| Compound | Case | Theory | Sc-N distance (bond to the leaving group) [Å] |
|---|---|---|---|
| intermediate for Sc-N bond breaking in ScN wet etching by aqueous F⁻ (cluster model Sc(OH)F(H2O)-NHSc(OH)2(H2O)) | 3 further explicit waters, etchant at 1 mol/L, a path on which the metal first binds the new group; at this point: with the bond whole and a new group other than water on the metal | B3LYP-D4/C-PCM | 2.266 |